First-principles data

With DFT-HSE06, we obtain for Ca6GaAu7 (space group P1) (middle pair) (remark: doubtful: it includes the strain energy of another functional's geometry) a pair association energy (negative favors association) of -0.222 eV.
With DFT-r2SCAN, we obtain for Zr13V2Ni12Al3 (space group Pm) (dopants on mutually distant sites) (remark: doubtful: it includes the strain energy of another functional's geometry) a pair association energy (negative favors association) of 0.372 eV.